First-principles data

We ran r2SCAN-D4/SMD//B3LYP-D4 on HF₂⁻-mediated Si–N bond breaking with NH₄⁺ participation in the SiCN model compound Si(CH₃)(NH₂)₂-NHSiH₃ in water (3 additional explicit water molecules, 1 M preassociated etchant, alternative associative pathway, not the lowest path found) (remark: this method missed its lab check; ωB97M-V's Si-N barriers are far below those from measured etch rates) and found that its Gibbs energy barrier at 25 °C (largest rise from the reactants or any minimum reached first) is 47.3 kJ/mol. When an O atom (bonded to C and Si) of intact adsorbed SiPh(OMe)3 on uncovered (110) face of molybdenum (coverage = 0.65/nm2) is calculated with r2SCAN+rVV10, the bond length O-C is 1.42 Å, the bond length O-Si is 1.64 Å and the height above the adsorbate-free surface's top heavy atom is 4.5 Å. When decomposition of adsorbed Zn(C₂H₅)Cl to adsorbed ZnCl and adsorbed C₂H₅ on the Ir(111) surface is calculated with harmonic transition-state theory on RPBE//rev-vdW-DF2, the log10 of the backward rate constant in s⁻¹ (300 °C, per site at unit coverages) is 0.8 and the log10 of the reaction probability per collision from the gas (300 °C) is -5.8. When Mn on Al's site in rhombohedral LaAlO3 (R-3c) (in the growth that favours it most, with chemical potentials relative to the elements of 0 eV for Mn and -2.87 eV for Al) is calculated with r2SCAN with HSE06 band edges (remark: a lower state may be missing; not checked against measurements), the formation energy with Fermi level at valence band top (charge +4) is -2.43 eV. We ran r2SCAN on P substituting for Sb at the Sb core of a 30° Shockley partial in GaSb (F4̄3m, cubic) (Burgers vector 1/6⟨112⟩, line along ⟨110⟩, glide plane (111), core structure: glide set, with its core atoms paired along the line, one defect per 17.3 Å of line) and found that its distance from P to its nearest atom (at the core, charge 0) is 2.39 Å, its Löwdin charge of P (at the core, charge 0) is -0.04 e, its distance of its best site from the core's centre (charge 0) is 4.8 Å and its excess Voronoi volume of its best site in the clean core (charge 0) is -4.3 %. When an O atom (of a hydroxyl; neighbours Ga at 1.91 Å (which has 5 O), Zn at 1.94 Å (4 O); H at 0.975 Å; 0.97 Å from the defect) at interstitial H (charge +1; as a hydroxyl; nearest metals Zn at 2.3 Å, Ga at 2.4 Å, Ga at 2.9 Å, Zn at 3.0 Å and Ga at 3.1 Å) in amorphous Ga-Zn mixed oxide with a molar Ga-to-Zn ratio of 2:1 (1 eV smearing, energy calibration from the experimental ZnO peak position) is calculated with r2SCAN with half a core hole (remark: such values missed their lab check; a learned potential made the glass; includes a lasting rearrangement of the glass), the onset of the O K-edge absorption (where the cross-section reaches 0.25 Mb) is 534.14 eV, the centroid of the O K-edge absorption (over 528 to 548 eV) is 540.55 eV, the peak energy of the O K-edge absorption (1st of 3 peaks) is 537.3 eV, the peak energy of the O K-edge absorption (2nd of 3 peaks) is 542.8 eV and the peak energy of the O K-edge absorption (3rd of 3 peaks) is 546.9 eV. We ran r2SCAN+rVV10 on a W atom (in C8H18N2W; bonded to 2 N, and to 2 O of the surface) of the adsorbed product of the step O-H* + O-W(NtBu)2(NMe2)* → (O)2W(NtBu)2* + HNMe2 (earlier: W(NtBu)2(NMe2)2 binds at O-H and loses NMe2 as HNMe2) on amorphous InGaZnO₄ surface with OH at an areal density of 6.9 nm⁻² (coverage = 0.86/nm2) (remark: one small patch, and a learned potential made the glass; the surface is metastable, as it has a lower form; the product may have lower forms) and found that its shortest bond length W-N is 1.75 Å, its longest bond length W-N is 1.94 Å, its shortest bond length W-O (to the surface) is 1.76 Å, its longest bond length W-O (to the surface) is 1.87 Å and its height above the adsorbate-free surface's top heavy atom is 0.1 Å. When the point defect Ptᵢ in ferroelectric SrBi₂Ta₂O₉ is calculated with G0W0@r2SCAN + r2SCAN relaxation energies (remark: a lower state may be missing; spin-orbit coupling matters here, and is left out; less sure for a partly filled d or f shell; the host's gap is unsure; not converged with the cell's size; not checked against measurements), the transition level above valence band (+4/+2) is 1.28 eV. When a C atom (in C2H3O2; bonded to 2 O and C) of reacted acetic acid (split into C2H3O2 (on Zn) and H (on O)) on hydroxylated wurtzite ZnO(101̄0), with 3.0 terminal OH, 3.0 bridging OH and 3.0 H₂O per nm² of surface (coverage = 0.75/nm2) is calculated with r2SCAN on r2SCAN+rVV10 geometries (remark: other products may be lower), the Bader charge of C (ground state) is 1.67 e. We ran r2SCAN molecular dynamics on the recoil ejection of Si(OH) from the surface of rearranged amorphous SiO₂ with OH (single trajectory, recoil energy 25.65 eV, whole Si(OH) group kicked along the outward surface normal, 3 Si–O bonds to the surface, group's Si atom 1.69 Å below the topmost atom, 1.45 nm² cell, 0 K) (remark: a learned potential made the glass) and found that its magnetic moment within the Si(OH)'s atomic spheres (at 5.13 fs) is 0.00 μB, its magnetic moment within the Si(OH)'s atomic spheres (at 10.38 fs) is 0.00 μB, its magnetic moment within the Si(OH)'s atomic spheres (at 17.06 fs) is 0.33 μB, its magnetic moment within the Si(OH)'s atomic spheres (at 24.55 fs) is 0.37 μB, its magnetic moment within the Si(OH)'s atomic spheres (at 33.16 fs) is 0.14 μB and its magnetic moment within the Si(OH)'s atomic spheres (at 43.54 fs) is 0.01 μB. When the Vac_Al-Hᵢ associate in wurtzite AlN (charge -1, C1 but nearly Cs symmetry, local vibrational mode: the 3rd highest of 3, a bend or wag of H across its bond to N) is calculated with r2SCAN, the harmonic wavenumber is 953 cm-1 and the harmonic wavenumber (¹⁵N in place of ¹⁴N at an N 1.03 Å from the defect's H) is 949 cm-1. We ran r2SCAN+rVV10//rev-vdW-DF2 on AlCl₃ adsorbed on the mixed aluminum/nickel-terminated (110) face of NiAl already covered with 3.2 PF₃ species per square nanometer (0.94 nm² surface supercell) (remark: the same calculation in rev-vdW-DF2 missed its lab check on clean surfaces) and found that its adsorption energy (negative if bound) is -1.64 eV and its change in adsorption energy from the clean surface (positive if weaker) is 0.19 eV.